Task: estimate the r²SCAN ΔSCF on r²SCAN+rVV10 geometries result for an O atom (in C7H9O2Si; bonded to C and Si) of the adsorbed product of the step O-SiPh(OMe)2* + H2O → O-SiPh(OH)(OMe)* + MeOH (earlier: SiPh(OMe)3 binds at O-H and loses OMe as MeOH) on amorphous SiO2 with 4.1 OH per nm² (coverage 0.69 per nm²) (remark: its lab check passed, but had no case like this; one small patch, and a learned potential made the glass; the surface is metastable, as it has a lower form; the product may have lower forms).
Answer: E_B(O 1s) (adsorbate-free surface E_vac = 0, calibrated to one experimental line) 538.23 eV, O 1s BE shift from the substrate signal 0.02 eV, O 1s initial-state shift vs. the substrate line -0.21 eV and final-state contribution to the O 1s core-level shift relative to the substrate peak 0.23 eV

Q: What does r2SCAN give for interstitial O in amorphous In-Ga oxide (In:Ga = 3:1) (charge -1, with O bonded to Ga at 1.83 Å, In at 2.11 Å, In at 2.26 Å) (remark: a learned potential made the glass; a lower form of another sort isn't counted)?
A: The atoms-in-molecules (AIM) charge on that oxygen atom is -1.04 e.

Task: estimate the r²SCAN+rVV10 result for polar orthorhombic (Pca21) HfO2 with La on 6.25% of the cation sites and compensating vacancies on 1.56% of the O sites ((111) film at +1% biaxial strain, one quasi-random Hf30La2O63 cell, single domain, axis 1 the long one and 3 along the polarization as counted from fluorite) (remark: not checked against measurements).
Answer: piezoelectric modulus e33 -1.38 C/m², piezoelectric modulus e31 -2.05 C/m², piezoelectric modulus e32 -1.63 C/m², piezoelectric modulus e15 -0.36 C/m² and piezoelectric modulus e24 0.57 C/m²

Q: What does r²SCAN+rVV10//rev-vdW-DF2 give for gaseous Mo2F8O2 in the saturated vapor over solid MoOF4 (structural motif: chains, space group: P21/c, formula units per primitive cell: 8) (remark: the same calculation in rev-vdW-DF2 missed its lab check on differences between like compounds; melting and decomposition are ignored)?
A: The gas-phase mole fraction at the 1 Torr saturation temperature is 0.027.

Q: What does ωB97M-V//ωB97X-D3(BJ) give for gaseous RuF3(NH2)⁺ (doublet, cation of: amidotrifluororuthenium)?
A: The electronic energy of the S = 3/2 state relative to the S = 1/2 state is 0.48 eV.

Q: What does r²SCAN+rVV10 give for the reaction Si-H + NH3 → Si-NH2 + H2 of one molecule with one Si-H bond in amorphous SiC:H dielectric whose H atomic fraction is 42% (represented by Si40C44H60) (at one 1.5 Å bond picked for a low transition state, with the attacked Si bonded to 1 H and 3 C, and the leaving H to 1 Si, at the transition state) (remark: the glass is a bond-switching model; other bonds change too)?
A: The partial charge of the attacked silicon from Bader analysis is 2.79 e, the q_Bader(leaving H) is -0.68 e, the q_Bader(N of the molecule) is -1.44 e and the transferred-H Bader charge is 0.48 e.

Task: estimate the RPBE on rescaled r²SCAN geometries result for boron trapped by the nitrogen vacancy in cubic titanium mononitride (space group Fm-3m) (B coordinated by 6 Ti, vacancy formation energy included, referenced to α-rhombohedral B and elemental N) (remark: not checked against measurements).
Answer: dissolution energy neglecting zero-point vibrations 1.95 eV

Task: estimate the RPBE//rev-vdW-DF2 result for the reaction Ta(N(CH3)2)5(g) + 2/3 Si3H8(g) → TaSi2(s) + 5 CH3NCH2(g) + 31/6 H2(g) (remark: this method missed its lab check, putting depositions too far uphill).
Answer: E_elec(products) − E_elec(reactants) 3.67 eV, Gibbs free energy of reaction at 200 °C and 1 bar partial pressure of each gas -2.94 eV, Gibbs free energy of reaction at 300 °C and 1 bar partial pressure of each gas -4.11 eV and Gibbs free energy of reaction at 400 °C and 1 bar partial pressure of each gas -5.28 eV

Task: estimate the RPBE on rescaled rev-vdW-DF2 geometries result for outward diffusion of H at the Si-terminated IrSi(011) surface (axes b < a < c, 1.3 H atoms/nm², from its most stable site up to 2.15 Å deep to that on the surface) (remark: not checked against measurements).
Answer: overall classical barrier height (ZPE excluded) 0.32 eV

Task: estimate the RPBE//rev-vdW-DF2 result for the reaction MoH2(EtCp)2(g) + 7 HCHO(g) → Mo(s) + 7 C2H2(g) + 7 CO(g) + 10 H2(g) (remark: this method missed its lab check, putting depositions too far uphill).
Answer: E_elec(products) − E_elec(reactants) 18.06 eV, Gibbs free energy of reaction at 200 °C and 1 bar partial pressure of each gas 4.81 eV, Gibbs free energy of reaction at 300 °C and 1 bar partial pressure of each gas 2.53 eV and Gibbs free energy of reaction at 400 °C and 1 bar partial pressure of each gas 0.23 eV

Task: estimate the rev-vdW-DF2 result for InMe3 adsorbed on bare Cu(100) (coverage 0.99 per nm², reacted: split into InCH3 (on Cu) and 2 × CH3 (on Cu), 2 In-C bonds opened).
Answer: min. d(In–Cu), adsorbate In to surface Cu 2.54 angstrom

Task: estimate the PBEsol result for the band of the Ge-Cl stretch of Cl bonded to Ge (one mode per cell) at the reacting site before the step Cl* + H* → HCl(g) (at the two atoms of one dimer (Ge-Cl and Ge-H)) on 2×1 Si(001) surface (clean except at the reaction site) (2.4 nm² surface cell) (remark: not checked against measurements; rough, from few k-points).
Answer: IR intensity per cell summed over both in-plane directions 31 km/mol

Q: What does ωB97M-V/SMD//B3LYP-D4 with no outer waters give for aqueous [TiO(H2O)5]²⁺ (octahedral, singlet)?
A: The Wiberg bond index for Ti–O(oxido) is 2.12, the smallest Wiberg bond order among the Ti–OH2 bonds is 0.18 and the max. WBI(Ti–OH2) is 0.40.

Q: What does LAK on r²SCAN geometries give for an In atom (neighbours O at 2.06, 2.08, 2.10 and 2.23 Å; nearest metal Zn at 3.00 Å; 2.46 Å from the defect) at an O vacancy holding two H (charge +1; as H2; the missing O was bonded to 2 In, 1 Ga and 1 Zn; nearest metals Zn at 2.2 Å, Ga at 2.3 Å, In at 2.6 Å, In at 2.6 Å and Ga at 3.2 Å) in amorphous InGaZnO4 with a low mass density of 4.75 g cm⁻³ (remark: a learned potential made the glass; this form is never the stable one in HSE06)?
A: The s-like net spin within the atom's PAW radius is 0.003 electrons, the atomic p spin population (PAW sphere) is 0.003 electrons and the d spin density integrated over the atom's PAW sphere is 0.003 electrons.

Q: What does PW6B95-D3(BJ)//ωB97X-D3(BJ) give for the gas-phase ligand exchange SiCl4 + Si2H6 → SiHCl3 + SiH3SiH2Cl (remark: not checked against measurements)?
A: The H(TS) − H(separated reactants) at 298 K on the singlet (S = 0) surface is 167.3 kJ mol⁻¹.

Q: What does HSE06 on r²SCAN geometries give for an O atom (bonded to 2 In and 2 Zn; 3.73 Å from the defect) at interstitial H (charge -1; as a hydroxyl; nearest metals Zn at 2.3 Å, Zn at 2.5 Å, In at 2.8 Å, In at 2.8 Å and Zn at 2.9 Å) in amorphous oxide with a metal composition of In:Ga:Zn = 3:1:2 (remark: such values missed their lab check; a learned potential made the glass; it may ionize in a larger cell; metals trap two of the electrons, and in HSE06 such forms are almost never as stable as charge +1)?
A: The ¹⁷O quadrupolar coupling constant C_Q is 1.88 MHz.

Q: What does RPBE on r²SCAN+rVV10 geometries give for one Mn atom on a substrate-free 1H-MoSe2 single layer with an isolated Se vacancy in the upper atomic plane of Se (remark: not checked against measurements; assumes that the spin changes freely)?
A: The activation energy for passing through the sheet from above, starting from the landing site is 2.84 eV and the through-sheet diffusion barrier from below, starting at the landing site is 0.66 eV.

Task: estimate the DD-PBE0 result for H_i in a-In-Ga-Zn-O (In:Ga:Zn = 2:1:3) (realization no. 5 of the 162-atom cell, electron chemical potential at the CBM, atomic reference ½H2) (remark: a learned potential made the glass; the activation energy is too high, to judge by measurements).
Answer: formation plus migration energy for long-range diffusion, from the lowest-energy site, charge state +1 0.48 eV

Q: What does rev-vdW-DF2//r²SCAN+rVV10 give for the removal of one surface atom as LaCl3(g) on surface-hydroxylated hexagonal La2O3(0001) with a rearranged, OH-bearing structure, after replacement of 7.5 × 10¹⁴ OH/cm² with Cl (1.20 nm² supercell) (remark: not checked against measurements; a rebuilt layer, which a real surface needn't reach; an upper bound)?
A: The energy required for removal at the least strongly held site found, any ligands being taken from the surface is 5.17 eV.

Q: What does HSE06 + Boltzmann transport with a constant mean free path give for orthorhombic Au3K2 (space group Immm) (relaxed using the r2SCAN functional, a the shortest axis and c the longest) (remark: not checked against measurements)?
A: The transverse ordinary magnetoresistance Δρ/ρ_0 (three-axis mean, B × mean free path = 100 T·nm) is 1.0 %, the transverse ordinary magnetoresistance Δρ/ρ_0 (three-axis mean, B × mean free path = 1000 T·nm) is 28 %, the longitudinal orbital magnetoresistance Δρ/ρ at Bℓ = 100 T nm, averaged over three axes is 0.38 % and the longitudinal orbital magnetoresistance Δρ/ρ at Bℓ = 1000 T nm, averaged over three axes is 8.6 %.

Q: What does PBEsol give for Ga-substituted wurtzite Al0.67Sc0.33N (16.7% cation-site substitution) ((0001) thin film under -1% biaxial strain, one quasirandom Al24Sc16Ga8N48 supercell, monodomain state) (remark: the same calculation in r2SCAN+rVV10 missed its lab check)?
A: The substrate-clamped piezoelectric constant d33,f in the out-of-plane direction is 9.08 pm/V.

Q: What does r²SCAN + transition-state theory with r²SCAN vibrations give for orthorhombic yttrium monosilicide (space group Cmcm) (Y-rich by 0.2 at.%) (remark: this method missed its lab check on diffusion in compounds; a lower path may exist)?
A: The activation energy for net-transport (non-tracer) diffusion of whole formula units along the c axis at 300 °C is 2.48 eV, the log10 of the mass-transport (not tracer) diffusion coefficient of whole formula units in cm²/s at 100 °C along the c axis is -36.6, the log10 of the mass-transport (not tracer) diffusion coefficient of whole formula units in cm²/s at 300 °C along the c axis is -24.9, the log10 of the mass-transport (not tracer) diffusion coefficient of whole formula units in cm²/s at 400 °C along the c axis is -21.6, the pre-exponential term of the formula-unit diffusion coefficient for net transport in the c direction (not a tracer diffusivity) is 0.0009 cm²/s and the c-axis activation volume for net diffusive transport of whole formula units (not tracer diffusion) is 0.32 atomic volumes.

Task: estimate the r2SCAN result for an H atom (of a hydroxyl; nearest O at 0.980 and 2.68 Å; its O has In at 2.18 Å (which has 6 O), In at 2.21 Å (6 O)) at interstitial H (charge -1; as a hydroxyl; nearest metals In at 2.3 Å, Zn at 2.4 Å, In at 2.6 Å, In at 2.7 Å and In at 3.4 Å) in amorphous oxide with a metal composition of In:Ga:Zn = 4:1:1 (remark: such values missed their lab check, which had only other elements; a learned potential made the glass; it may ionize in a larger cell; metals trap two of the electrons, and in HSE06 such forms are almost never as stable as charge +1; includes a lasting rearrangement of the glass).
Answer: electric quadrupole coupling constant C_Q of the ²H nucleus 0.260 MHz and EFG asymmetry parameter η 0.04

Q: What does r²SCAN+rVV10 give for C2H6 on the Ru(0001) surface covered by one monolayer of H occupying fcc threefold hollows (molecular adsorption, coverage 0.99 nm⁻²)?
A: The minimum non-bonding separation of adsorbate H from surface Ru is 3.09 angstrom, the largest change in C-H bond length on adsorption is 0.002 angstrom and the largest change in C–C bond distance upon adsorption is -0.001 angstrom.

Q: What does r²SCAN+rVV10 give for perovskite-type LaAlO3 ((001) film at +3% biaxial strain, space group Imma, pseudocubic axes a ≤ b) (remark: not checked against measurements)?
A: The length of lattice vector a is 3.894 angstrom, the unit-cell dimension b is 3.894 angstrom, the c-axis lattice constant is 3.696 angstrom, the unit-cell volume per formula unit (V/Z) is 56.05 Å3 and the mean metal–anion–metal bridging angle between octahedra is 168.2 °.

Q: What does rev-vdW-DF2 give for an adlayer of NH on the Al-terminated (110) surface of Al3Ta (supercell area of 1.4 nm²) (remark: not checked against measurements; the surface itself rearranges; lies above a mixture of thinner and denser layers in rev-vdW-DF2)?
A: The mean reaction energy per adsorbate for forming the adlayer from NH3(g) and H2(g), at 8.6 nm⁻² is -0.68 eV.

Q: What does ωB97X-D3(BJ) give for gaseous VI3 (name: vanadium triiodide)?
A: The ZPE is 0.060 eV.

Task: estimate the harmonic transition-state theory on rev-vdW-DF2 result for C–O bond scission of adsorbed CO to C* and O* on Co(0001) (remark: this method missed its lab check on barriers).
Answer: log₁₀ of the forward rate constant k_f (s⁻¹) at 200 °C -11.9, log₁₀ of the forward rate constant k_f (s⁻¹) at 300 °C -7.7, log₁₀ of the forward rate constant k_f (s⁻¹) at 400 °C -4.8, lg(k_rev/s⁻¹) at 300 °C, site-normalised, unit coverages -1.8 and log10 of the reactive uptake coefficient per gas-surface collision at T = 300 °C -8.1

Q: What does r²SCAN+rVV10 give for wurtzite GaN with La on 33.3% of the cation sites ((0001) film at +1% biaxial strain, one quasi-random Ga32La16N48 cell, uniform polarization reversal through the layered hexagonal structure) (remark: this method missed its lab check; real films switch at far lower fields)?
A: The forward-switching intrinsic E_c, from the steepest gradient of the energy–polarization path is 35.3 MV/cm and the ideal coercive field from the steepest point of the switching energy profile, backward is 29.6 MV/cm.

Task: estimate the PBE0-D3(BJ)//ωB97X-D3(BJ) result for the gas-phase dissociative electron attachment e⁻ + InMe2(dmp) → InMe2⁻ + dmp (dmp: 3-dimethylaminopropyl) (remark: not checked against measurements).
Answer: thermochemical onset at 0 K 1.92 eV

Task: estimate the scalar-relativistic MP2 result for an isolated neutral Al–Ti atom pair (classical trajectories on the repulsive branch of the lowest potential curve found, at the stated c.m. energy) (remark: not checked against measurements; less sure, as one determinant describes the pair poorly).
Answer: transport cross-section σ_tr at E = 100 eV 3.16 Å², transport cross-section σ_tr at E = 300 eV 1.75 Å², transport cross-section σ_tr at E = 1000 eV 0.765 Å² and transport cross-section σ_tr at E = 3000 eV 0.340 Å²

Q: What does CCSD(T)//PBE0-D3(BJ) give for the gas-phase reaction Al(MeCp)I2 → AlHI2 + cyclo[C(CH2)CHCHCHCH] (remark: the same calculation in ωB97M-V missed its lab check on main-group barriers; a bond opens before this saddle, over an unknown barrier)?
A: The one-step enthalpy of activation, 298 K is 205.5 kJ mol⁻¹.